NiPd₃O₈ [P4₃32], (111) slab, NSP calculation by r2SCAN meta-GGA (remark: may be polar) => surface energy σ 1.59 J/m^2
BaAlGe₃ [I4mm], (213) slab by DFT (PBEsol) => surface energy σ 0.71 J/m^2
MoTc [P-3m1], (21-32) slab by r2SCAN+rVV10 => surface energy σ 3.30 J/m^2
LuCuTe₂ [P3m1], (01-13) slab by r2SCAN meta-GGA => surface energy σ 0.32 J/m^2
CsLaCuTe₃ [Cmcm], (011) slab by r2SCAN+rVV10 => surface energy σ 0.36 J/m^2
Cu₃GaS₄ [I-42m], (111) slab by r2SCAN meta-GGA => surface energy σ 0.63 J/m^2
Sc3C4 [Immm], (101) surface by r2SCAN meta-GGA => surface energy σ 1.73 J/m^2
(O₂)NbF₆ [Immm], (103) slab by r2SCAN+rVV10 => surface energy σ 0.07 J/m^2
Li₆BiTe₂ [P-3m1], (11-20) slab by r2SCAN+D4 => surface energy σ 0.32 J/m^2
OsPtP4 [P21], (100) surface by r2SCAN meta-GGA => surface energy σ 1.24 J/m^2
AcMg2Bi2 [P-3m1], (0001) surface by r2SCAN+rVV10 => surface energy σ 0.58 J/m^2
BaPd₄Sb₃ [Cmcm], (041) slab by r2SCAN meta-GGA => surface energy σ 0.59 J/m^2
Ni7O8 [Fm-3m], (210) surface by r2SCAN meta-GGA (remark: may be polar) => surface energy σ 1.69 J/m^2
Li₂Cu₇NbV₂Te₁₂ [Cmm2], (100) slab by r2SCAN meta-GGA => surface energy σ 0.62 J/m^2
ZnAl₂GeSb₄ [I-42m], (114) slab by r2SCAN meta-GGA => surface energy σ 0.68 J/m^2
NdCrOSeS [C2/m], (001) slab by r2SCAN meta-GGA => surface energy σ 0.93 J/m^2
OsIrAlSi₃ [Aea2], (112) slab by r2SCAN meta-GGA (remark: may be polar) => surface energy σ 2.01 J/m^2
WRuOs [Cmcm], (001) slab by r2SCAN meta-GGA => surface energy σ 2.73 J/m^2
Sc₃B₃N [C2/m], (11-1) slab by DFT (PBEsol) => surface energy σ 2.48 J/m^2
CaO [P6₃/mmc], (10-13) slab by r2SCAN meta-GGA => surface energy σ 1.26 J/m^2 [experiment: CaO (Fm-3m): mean surface energy 1.31 J/m² (298 K, surface enthalpy)]
ordered Hf₀.₅Zr₀.₅Si [Amm2], (111) slab by r2SCAN meta-GGA => surface energy σ 1.60 J/m^2
Zn2Ni3O8 [P4332], (100) surface, no spin by r2SCAN+U => surface energy σ 0.99 J/m^2
CdZnIn₄Sn₂As₈ [P-4], (100) slab by r2SCAN+rVV10 => surface energy σ 0.86 J/m^2
MgTa3N4 [P-3m1], (01-13) surface by r2SCAN meta-GGA => surface energy σ 1.88 J/m^2